Simulation summary

Q: What does GGA-PBE give for TaVN2 [#25] (-3% uniaxial strain along [100])?
A: The mean density of states in a window of roughly ±0.2 eV centred on E_F is 0.117 states/eV per atom, the strain energy is 23.12 meV per atom and the σ (uniaxial, tension positive) is -25.41 GPa.

Task: estimate the GGA-PBE result for a two-dimensional (2D) nanosheet of SrSbSe2Br.
Answer: mean density of states in a window of roughly ±0.2 eV centred on E_F 0.361 states/eV per atom

Task: estimate the r²SCAN result for Be2Ta [#227] (at 6 GPa).
Answer: mean density of states in a window of roughly ±0.2 eV centred on E_F 0.528 states/eV per atom

Task: estimate the GGA-PBEsol result for AuAg3 [#221] (on the lattice of AuZn3).
Answer: mean density of states in a window of roughly ±0.2 eV centred on E_F 0.274 states/eV per atom, Hill shear modulus 65.08 GPa, Young's modulus E in the Hill approximation 180.6 GPa, elastic stiffness c11 310.2 GPa, elastic stiffness c12 244.7 GPa and elastic stiffness c44 102.8 GPa